According to LAK, orthorhombic MgO$_3$Sn$_2$ (No. 31) (+1% biaxial strain in the (001) plane) has a mean electron mass of 0.46 electron masses.

According to rSCAN, Al3In2N5 (Immm) (on the lattice of Sc3In2N5) has a mean electron mass of 0.14 electron masses.

According to optB86b-vdW, cubic MgO$_6$SrTaY (No. 216) (on the lattice of BaMgYTaO6) has a mean electron mass of 0.88 electron masses.

At the r2SCAN level, orthorhombic CaMgO$_{10}$Ti$_4$ (No. 38) (-1% uniaxial strain along [001]) (remark: doubtful) shows a mean electron mass of 1.34 electron masses.

According to PBEsol, triclinic CsSe$_3$ (No. 2) (+0.8% uniaxial strain along [001]) has a mean electron mass of 0.87 electron masses.

According to HSE06, Mg5TeSe4 (Immm) (remark: doubtful) has a mean electron mass of 0.28 electron masses.

According to PBEsol, tetragonal AsNa$_2$O$_4$Tl (No. 121) has a mean electron mass of 0.70 electron masses.

At the rSCAN level, trigonal F$_6$NiPb$_2$ (No. 164) shows a mean electron mass of 1.60 electron masses.